Simulation summary

formula  symmetry  system  functional  remark  surface formation energy [J/m²]
VCu₂(001)  I4/mmm, no. 139  film 11.3 angstroms in thickness  r2SCAN+D3(BJ)-ATM  -  2.18
TaNiAl2  P4/mmm  (110) surface, 4.0 Å film  HSE06 hybrid DFT  doubtful: it includes the strain energy of another functional's geometry  1.96